First-principles data

Formula, Space group, Method, Mixing enthalpy with respect to P4/mmm Sr3Lu2O5Te and P4/mmm Ba3Lu2O5Te [meV per atom]
BaSr2Lu2O5Te, No. 107, HSE06 hybrid DFT, -7.929
Ba5SrLu4O10Te2, I4mm, r2SCAN meta-GGA, -8.382